DFT results

| crystal | space group | case | theory | result |
|---|---|---|---|---|
| tetragonal PtLaGe2Si | I4mm, no. 107 | - | r²SCAN+SOC | near-Fermi-level density of states (DOS, window half-width ≈ 0.2 eV) 0.254 states/eV per atom |
| tetragonal Cr-Ir-Ni compound CrIr2Ni | I-4m2, no. 119 | - | SevenNet-l3i5 (machine-learned potential) | VRH shear modulus G 93.71 GPa; Young's modulus E in the Hill approximation 254.8 GPa; highest phonon frequency at q = 0 for the cell used in the calculation 250.3 cm^-1; isotropic Poisson ratio (VRH) 0.359 |
| monoclinic MgCdSn4O6 (magnesium cadmium tin oxide) | Pm, no. 6 | - | r²SCAN+D3(BJ) | minimum distance from Mg to its nearest neighbors 1.937 Å; d_max from Mg to its first coordination shell 2.031 Å |
| tetragonal Mn-Co-Ni compound Mn6CoNi3 | P4mm, no. 99 | - | SevenNet-l3i5 (machine-learned potential) | average volume per atom 11.0 Å³ per atom |
| triclinic C18H12F4 | P-1, no. 2 | +1% [010] uniaxial strain | GLLB-SC | theoretical smallest direct gap 2.471 eV |
| elpasolite YbNaCs2F6 | - | - | SevenNet-0 (machine-learned potential) | bulk modulus K 32 GPa |
| Sc3Pt4Zn2 | C2/m | - | HSE | near-Fermi-level density of states (DOS, window half-width ≈ 0.2 eV) 0.333 states/eV per atom |
| Ru2VO6 | P42/mnm | - | GGA-PBEsol | theoretical VBM–CBM gap 0.00 eV |
| B2 cesium bromide | - | (110)-plane biaxial strain: -1.6% | GGA-PBEsol | E_strain 2.171 meV/atom; half-trace of the in-plane stress tensor (compression negative) -0.564 GPa |
| orthorhombic SiCl2F3I | Cmce, no. 64 | external pressure of 0.5 GPa | r²SCAN+D3(BJ) | average electron effective mass 1.65 m_e |
| rhombohedral CuGaTi2S6 (copper gallium titanium sulfide) | R3, no. 146 | - | MACE-MPA-0 (machine-learned potential) | E_form -0.87 eV per atom |
| monoclinic Zn2Mg2BeSeTe4 | Cm, no. 8 | - | PET-OMat-S+D3(BJ) (machine-learned potential) | VRH shear modulus G 18.61 GPa; Young's modulus E in the Hill approximation 49.27 GPa; isotropic Poisson ratio (VRH) 0.324; polycrystalline longitudinal sound velocity 3.897 km/s; polycrystalline transverse sound velocity 1.989 km/s; elastic Debye temperature θD 219.9 K |